Calculated properties

crystal & system & functional & remark & result \\
\hline
B in an interstitial site at the coincidence boundary between TiSi2(001) (C54 phase) and TiN(111) (N-terminated) & one solute atom per 1.38 nm², matched at 7:19 surface cells, rotated by 4.2°, TiN strained by -3.1% and -3.6%, with a the shortest axis and c the longest & DFT (PBEsol) & the same calculation in r2SCAN missed its lab check; an idealized interface, with no sites tried inside the TiN; may depend strongly on the coverage; the conductor would break within itself first; the fracture surfaces are metastable & Rice-Wang ΔW_sep per solute, solute retained on the cleaved TiN surface (< 0 embrittling) -3.05 eV \\
cobalt segregated at the Mo(110)∥Ti(0001) coincidence interface & one solute atom per 1.05 nm², matched at 15:14 surface cells, rotated by 0.4°, Ti strained by 1.4% and -0.6% & r2SCAN meta-GGA & this method missed its lab check; an idealized interface, with no sites tried inside the Ti; the partner has distorted; the host has moments that may be an artifact & Δ(2γ_int) per solute atom in the Rice-Wang model, solute on the Ti fracture surface (negative = embrittling) 1.27 eV; segregation-induced change in ideal work of fracture per unit area, solute ending up on the Ti fracture surface 0.19 J/m2 \\
O_i at the (11-21) twin boundary in WC-type TaN & one solute atom per 0.66 nm² & DFT (PBEsol) & not checked against measurements & change in ideal work of separation per segregant atom, Rice-Wang thermodynamic model, segregant remaining at its as-fractured site (negative if embrittling) -3.12 eV \\
W_Al at the CSL interface between Al3Sc(111) and wurtzite AlN(000-1) with N termination of the AlN & one solute atom per 1.16 nm², matched at 4:13 surface cells, rotated by 13.9°, AlN strained by 3.2% and 3.2% & RPBE & the same calculation in r2SCAN missed its lab check; an idealized interface, with no sites tried inside the AlN; the conductor would break within itself first; the fracture surfaces are metastable & Rice-Wang ΔW_sep per solute, solute retained on the cleaved Al3Sc surface (< 0 embrittling) 0.73 eV \\
Mo substituting for Si at the (211) twin boundary in C11b WSi2 & one solute atom per 0.85 nm² & DFT (PBEsol) & not checked against measurements & change in ideal work of separation per segregant atom, Rice-Wang thermodynamic model, segregant remaining at its as-fractured site (negative if embrittling) 0.52 eV \\
interfacial Nb in the Ru(0001)/Ti-TiN(111) coincidence interface (Ti-terminated TiN) & one solute atom per 1.01 nm², matched at 16:13 surface cells, rotated by 13.9°, TiN strained by 0.3% and 0.3% & r2SCAN meta-GGA & this method missed its lab check; an idealized interface, with no sites tried inside the TiN; the conductor would break within itself first & Rice-Wang ΔW_sep per solute, solute retained on the cleaved TiN surface (< 0 embrittling) 2.09 eV; shift in the work of separation per unit interface area due to segregation, for cleavage leaving the solute on TiN 0.33 J/m2 \\
interstitial F at the coincidence interface of C54 TiSi2(001) with N-terminated wurtzite AlN(000-1) & one solute atom per 0.79 nm², matched at 4:9 surface cells, rotated by 0.1°, AlN strained by 2.5% and 1.9%, with a the shortest axis and c the longest & r2SCAN meta-GGA & this method missed its lab check; an idealized interface, with no sites tried inside the AlN; the fracture surfaces are metastable; a lower, rearranged form on a fracture surface isn't counted; the conductor would break within itself first; includes a transfer of charge that parted faces wouldn't have & Rice-Wang ΔW_sep per solute, solute retained on the cleaved AlN surface (< 0 embrittling) 1.29 eV; shift in the work of separation per unit interface area due to segregation, for cleavage leaving the solute on AlN 0.26 J/m2 \\
magnesium at the Σ5 (310)[001] symmetric tilt grain boundary in fcc iridium & one solute atom per 0.94 nm² & r2SCAN meta-GGA & only its sign was checked against measurements & solute-induced change in the work of separation per solute atom in the Rice-Wang model, lowest-energy site on either fracture surface (negative = embrittling) -0.94 eV; segregation-induced change in ideal work of fracture per unit area, solute at its most stable site on either fracture surface -0.16 J/m2 \\
Be impurity at the Sigma 3 (111) symmetric tilt boundary about [1-10] in bcc Mo & one solute atom per 0.69 nm² & RPBE & only its sign in r2SCAN was checked against measurements & solute-induced change in the work of separation per solute atom in the Rice-Wang model, lowest-energy site on either fracture surface (negative = embrittling) 0.38 eV \\
Mg-doped Rh(111)/bcc Ta(110) coincidence interface & one solute atom per 0.75 nm², matched at 6:5 surface cells, rotated by 19.5°, Ta strained by -0.4% and -2.4% & RPBE & the same calculation in r2SCAN missed its lab check; an idealized interface, with no sites tried inside the Ta; the conductor would break within itself first & Δ(2γ_int) per solute atom in the Rice-Wang model, solute on the Rh fracture surface (negative = embrittling) -0.40 eV \\
Mg substituting for Co at the coincidence interface of Si-terminated CoSi2(111) with two sheets of graphene & one solute atom per 1.10 nm², matched at 3:7 surface cells, rotated by 10.9°, graphene strained by 0.1% and 0.1% & r2SCAN+rVV10 & the same calculation in r2SCAN missed its lab check; an idealized interface, with no sites tried inside the graphene & Rice-Wang strengthening energy η per solute atom (η < 0 for embrittlement, solute on the graphene side after separation) 2.74 eV; change in the ideal work of adhesion per unit area, solute on the graphene fracture surface 0.40 J/m2 \\
Bi segregated to the coincidence interface between Cu(111) and N-terminated wurtzite AlN(000-1) & one solute atom per 0.72 nm², matched at 13:9 surface cells, rotated by 13.9°, AlN strained by -2.2% and -2.2% & DFT (PBEsol) & the same calculation in r2SCAN missed its lab check; an idealized interface, with no sites tried inside the AlN; the cell's two interfaces act on each other across the thin layer; may depend strongly on the coverage; the fracture surfaces are metastable; the conductor would break within itself first & Δ(2γ_int) per solute atom in the Rice-Wang model, solute on the Cu fracture surface (negative = embrittling) -1.42 eV \\
Si at the fcc Cu Σ13 (510)[001] symmetric tilt boundary & one solute atom per 0.98 nm² & RPBE & only its sign in r2SCAN was checked against measurements & solute-induced change in the work of separation per solute atom in the Rice-Wang model, lowest-energy site on either fracture surface (negative = embrittling) 0.04 eV \\
As substituting for Si at the coincidence interface of tetragonal MoSi2(110) with N-terminated TiN(111) & one solute atom per 0.71 nm², matched at 4:9 surface cells, rotated by 0.1°, TiN strained by 0.9% and 0.6% & r2SCAN meta-GGA & this method missed its lab check; an idealized interface, with no sites tried inside the TiN; the fracture surfaces are metastable & Rice-Wang ΔW_sep per solute, solute retained on the cleaved MoSi2 surface (< 0 embrittling) -1.15 eV; shift in the work of separation per unit interface area due to segregation, for cleavage leaving the solute on MoSi2 -0.26 J/m2 \\
interstitial B at the Si-terminated CoSi2(111) ∥ Ta-terminated WC-prototype TaN(0001) coincidence interface & one solute atom per 0.86 nm², matched at 7:12 surface cells, rotated by 10.9°, TaN strained by -2.2% and -2.2% & RPBE & the same calculation in r2SCAN missed its lab check; an idealized interface, with no sites tried inside the TaN; it's nearly two separate defects in one place; on the faces it's nearly two separate defects; the conductor would break within itself first & Rice-Wang ΔW_sep per solute, solute retained on the cleaved CoSi2 surface (< 0 embrittling) 0.47 eV \\
interfacial In in the Ir(111)/Ti-TiN(111) coincidence interface (Ti-terminated TiN) & one solute atom per 1.02 nm², matched at 16:13 surface cells, rotated by 13.9°, TiN strained by 0.8% and 0.8% & r2SCAN meta-GGA & this method missed its lab check; an idealized interface, with no sites tried inside the TiN; the conductor would break within itself first & Rice-Wang ΔW_sep per solute, solute retained on the cleaved TiN surface (< 0 embrittling) -0.61 eV; shift in the work of separation per unit interface area due to segregation, for cleavage leaving the solute on TiN -0.10 J/m2 \\